DFT results

optB88-vdW//rev-vdW-DF2 predicts that the surface reaction NH3_ads → NH2_ads + H_ads on Mo(110) with 1.8 × 10¹⁴ cm⁻² of preadsorbed CH2CHCH2 (in-plane cell area 1.12 nm²) (remark: the same calculation in rev-vdW-DF2 missed its lab check on clean surfaces' barriers) has an energy barrier for the surface reaction from the adsorbed initial state of 0.73 eV, a reverse activation energy relative to the separately adsorbed products of 1.71 eV and an E_TS(covered) − E_TS(clean), both relative to the gas phase of 0.05 eV.